First-principles data

## orthorhombic IrNiSi2 [Pmc21, no. 26], (010) facet, thickness t = 12.0 Å
DFT-PBE results
surface energy: 2.58 J/m²

## beta-NaFeO2-type LISe, (010) facet, thickness t = 8.4 Å
HSE06@PBE results
ionization potential: 6.63 eV

## tetragonal PbPd2As2 [P4/nmm, no. 129], (100) facet, thickness t = 8.8 Å
DFT-PBEsol results
density of states within about 0.2 eV of the Fermi level: 0.548 states/eV per atom

## monoclinic Sn2GeSi5 [Cm, no. 8], neutral Sn vacancy defect (site 3 of 4), 48 atoms per supercell
DFT-PBEsol results
remark: doubtful
net spin moment of the cell: 0.398 μB
largest spin moment on one atom: 0.031 μB

## cubic HfNb3N4 [Pm-3m, no. 221]
DFT-PBEsol results
density of states within about 0.4 eV of the Fermi level: 0.446 states/eV per atom
highest zone-centre vibration of the computed cell: 530.1 cm⁻¹

## rhombohedral MgZn4S5 [R3m, no. 160]
PET-OMat-S (machine-learned potential) results
elastic constant C44: 25.11 GPa

## monoclinic Bi2InSbTe6 [Cm, no. 8]
PBE+D3(BJ) results
volume: 32.2 Å³ per atom

## orthorhombic Ti2NbCN2 [Imm2, no. 44], substitutional P on the N site (site 2 of 2), 25% P doping
optB88-vdW results
density of states within about 0.4 eV of the Fermi level: 0.382 states/eV per atom

## AlB2-type titanium diboride [P6/mmm, no. 191]
revPBE results
density of states within about 0.4 eV of the Fermi level: 0.134 states/eV per atom

## tetragonal TiPt8 [I4/mmm, no. 139], neutral antisite Ti on the Pt sublattice (next to 11 Pt and 1 Ti), 27-site supercell, μ_Pt at the Pt-rich limit
PET-OMat-S (machine-learned potential) results
defect formation energy: 1.56 eV

## tetragonal YCuAs2 [P4/nmm, no. 129], (100) facet, thickness t = 5.8 Å
DFT (r2SCAN) results
surface energy: 1.30 J/m²

## epsilon-dititanium nitride, (100) facet, thickness t = 19.8 Å
DFT-PBE results
surface energy: 2.80 J/m²

## monoclinic Mo2TeS3 [Cm, no. 8], 2D slab, 2-layer
vdW-DF results
computed smallest direct gap: 0.670 eV

## orthorhombic Ti2Pd3 [Cmcm, no. 63], (001) facet, thickness t = 6.8 Å
DFT-PBEsol results
surface energy: 1.76 J/m²

## monoclinic SnSi2CGe2 [Cm, no. 8]
DFT-PBE results
volume: 19.4 Å³ per atom

## monoclinic Ga5AlP3As3 [Pm, no. 6]
DFT-PBEsol results
energy of formation: -0.38 eV per atom